DFT results

[r²SCAN+rVV10 with HSE06 band edges] ordered Ba1.5Sr1.5SbN [P63/mmc, No. 194], point defect Ba_{Sr}, in the growth regime where the defect forms most readily: formation energy at the VBM for charge state +1 = 0.32 eV, formation energy at the VBM for charge state 0 = 0.12 eV
[r²SCAN+rVV10 with HSE06 band edges] film of niobium(100) on monoclinic bismuth vanadate (010) (remark: this method failed a lab check: a barrier's change between two metals on one substrate): electron Schottky barrier = 0.54 eV
[r²SCAN+rVV10 with HSE06 band edges] Cu2CdSiTe4(110)/rhombohedral germanium telluride (11-20) heterostructure (remark: this method missed its lab check): valence band offset (Cu2CdSiTe4 relative to GeTe) = -0.68 eV, conduction band offset (Cu2CdSiTe4 relative to GeTe) = -0.14 eV
[HSE06+SOC] Sr3AlHO4 [I4/mcm, No. 140], electron transport: thermoelectric power at 300 K and a carrier density of 1e+18 cm⁻³ = -675 μV/K, thermoelectric power at 300 K and a carrier density of 1e+19 cm⁻³ = -478 μV/K, thermoelectric power at 300 K and a carrier density of 1e+20 cm⁻³ = -288 μV/K, thermoelectric power at 300 K and a carrier density of 1e+21 cm⁻³ = -126 μV/K
[r²SCAN+SOC] Sc3TaCo4 [Pmmm, No. 47]: orbital contribution to the Ta magnetic moment with spins oriented along the c axis = 0.003 μ_B, orbital magnetic moment of tantalum with spins along the a axis = 0.016 μ_B
[r²SCAN+SOC] LaMgCoGe2 [I-4m2, No. 119]: anisotropy constant K = -0.067 MJ/m³, magnetocrystalline anisotropy (MCA) = -0.042 meV per magnetic atom
[r²SCAN+SOC] MnZrTe3 [P21/m, No. 11]: orbital magnetic moment of manganese with spins along [0.16 0 1] = 0.034 μ_B, Mn orbital moment for magnetization along the b axis = 0.027 μ_B
[r²SCAN+rVV10 shifted to the HSE06 gap] ordered BaTe0.5Se2.5 [Cm, No. 8]: absorption coefficient at 589 nm from direct transitions = 36 per μm
[r²SCAN+rVV10] Ac3OsBr3 [P21/m, No. 11], 189Os Mössbauer spectrum: nuclear quadrupole coupling constant of osmium = 10.44 mm/s, zz component of the Os electric-field-gradient tensor in its principal axis system = 14.7 ×10²¹ V/m², (Vxx − Vyy)/Vzz at the Os site = 0.74
[r2SCAN] La2IrGa [P21/m, No. 11]: zz component of the Ir electric-field-gradient tensor in its principal axis system = -32.8 ×10²¹ V/m², (Vxx − Vyy)/Vzz at the Ir site = 0.63, magnitude of the Ir quadrupole coupling constant = 647 MHz, highest-frequency Ir NQR line = 344 MHz
[r2SCAN] La2IrAgGa [P21/m, No. 11]: zz component of the Ir electric-field-gradient tensor in its principal axis system = 29.4 ×10²¹ V/m², (Vxx − Vyy)/Vzz at the Ir site = 0.81, magnitude of the Ir quadrupole coupling constant = 579 MHz, highest-frequency Ir NQR line = 320 MHz
[r2SCAN] PtCrO4 [I41md]: spin-wave stiffness constant D = 309 meV Å², A_exch = 4.1 pJ/m